DFT results

harmonic transition-state theory on RPBE//rev-vdW-DF2 predicts that the decomposition of adsorbed Rh(Me-amd)(CO)2 into Rh(CH3NC(CH3)NCH2)(CO)2* plus H* on rhodium ((111) facet) preloaded with 11.4 Al per square nanometre (1.57 nm² cell, Me-amd: N,N'-dimethylacetamidinate) (remark: the layer has a lower arrangement that the search missed; the surface itself rearranges; the search may have missed a lower arrangement of the layer; may be too fast, as any rise to the separated fragments isn't counted) has a log₁₀ of the surface reaction probability per collision from the gas phase at 300 °C of -0.1.
r²SCAN+rVV10 gives the reaction Zr* + 4 F* + 3 H2(g) → Zr vacancy + ZrH3F(g) + 3 HF(g) at a top Zr atom (originally bonded to 6 F) on amorphous ZrF4 model (surface area of 1.39 nm² per cell) (remark: this method missed its lab check on which materials etch; one site of one small amorphous model) a net reaction energy per atom removed of 10.08 eV.
PBEsol on HSE06 geometries predicts that a Si dangling bond (backed by two Si and one O) with added F (charge 0; 0.1 Å into the amorphous SiO2 from the Si/SiO2 interface at the channel's upper face; nearest its centre are F at 0.8 Å, Si at 0.8 Å and O at 2.0 Å) in a stack of HfO2 capping SiO2 on Si(001) (model 2) (remark: atoms' shifts narrowly missed their lab check; one small model of the interface) has an initial-state contribution to the defect-induced Si 2p binding-energy shift of an atom 3.9 Å from the defect's center of 0.03 eV, an initial-state contribution to the defect-induced O 1s binding-energy shift of an atom 4.0 Å from the defect's center of 0.01 eV, a defect-induced O 1s core-level binding energy shift (initial-state approximation, mean of 2 atoms at 4.1 Å from the defect centre) of 0.01 eV, a defect-induced Si 2p core-level binding energy shift (initial-state approximation, mean of 2 atoms at 4.1 Å from the defect centre) of 0.01 eV, an initial-state contribution to the defect-induced O 1s binding-energy shift of an atom 4.2 Å from the defect's center of 0.01 eV and an initial-state contribution to the defect-induced Si 2p binding-energy shift of an atom 4.3 Å from the defect's center of 0.02 eV.
rev-vdW-DF2 predicts that an ordered monolayer of the carboxylic acid C12H25NO2 (R-COOH → RCOO* + H*, R = 11-aminoundecyl, H* on a surface anion) on bare (10-10) surface of GaN (3.04 molecules per square nanometre, with 1 in the computational cell) has a N_gauche in the tails of 0 per cell, an average number of bonds between adsorbate and surface, N_b of 2 per molecule and an average adsorbate–substrate bond length d(O–Ga) of 1.98 Å.